Calculated properties

| Formula | Case | Functional | Remark | Arrhenius activation energy of molecular desorption (250 °C) [eV] | Log10 of the rate constant of molecular desorption in s⁻¹ (150 °C) | Log10 of the rate constant of molecular desorption in s⁻¹ (250 °C) | Log10 of the rate constant of molecular desorption in s⁻¹ (350 °C) |
|---|---|---|---|---|---|---|---|
| amorphous HfO2 with 6.7 OH per nm² | Hf(NO3)4 adsorbed on a full inhibitor layer of butanethiol (bound by BuSH + OH* → C4H9S* + H2O; 3.3 per nm²), less one molecule per cell,, 1.19 nm² cell | transition-state theory on ωB97M-V//r2SCAN+rVV10 | not checked against measurements; one patch of a glass that a learned potential made; with estimated vibrations | 1.73 | -1.3 | 2.7 | 5.4 |